First-principles data

Calculations on monoclinic SrSiN2 (P21/c, #14) with DFT-r2SCAN yield a C46 of -0.9 GPa.

With DFT-r2SCAN, we obtain for In5Sn2Bi (Pbam) an absorptive part of the interband relative permittivity at 3 eV of 11 and an absorptive part of the interband relative permittivity at 5 eV of 2.5.